DFT (LDA) run on ZnAl2Te4 (I-4, No. 82) finished: average electron effective mass = 0.31 m_e